First-principles data

With r²SCAN+rVV10, we obtain for a film of Fm-3m CeO2 (111) on R-3 CrGeTe3 (0001) a work of separation of 0.47 J/m², a shortest distance across of 3.19 Å and an interface dipole of 0.19 eV.